Calculated properties

GGA-PBEsol predicts that ScGaO3 in C2/m has an E_form of -2.81 eV per atom.
MS2 gives Mg5Au in R32 (remark: doubtful: it includes the strain energy of another functional's geometry) an E_form of -0.20 eV per atom.
PBE+D3(BJ) gives cubic SrCl₂ (initial structure: fluorite) an E_form of -2.65 eV per atom. As measured, it has a formation enthalpy of -828.9 kJ/mol, or -2.864 eV/atom (cubic, 298 K).
PET-OMat-S (machine-learned potential) predicts that Mn₆Hg₂CN in P4/mmm has an E_form of -0.04 eV per atom.
LDA gives h-BN in P6₃/mmc an E_form of -1.51 eV per atom. Experiment gives BN (P63/mmc) a formation enthalpy of -254.4 kJ/mol (hexagonal, 298 K).
r²SCAN predicts that Ta₂Nb₃MoC₆ (tantalum niobium molybdenum carbide) in P3m1 has an E_form of -0.58 eV per atom.
RPBE gives trirutile MgTa₂O₆ (remark: doubtful: it includes the strain energy of another functional's geometry) an E_form of -2.66 eV per atom.
LDA gives BiNbSe₄ (bismuth niobium selenide) in P-6m2 an E_form of -0.37 eV per atom.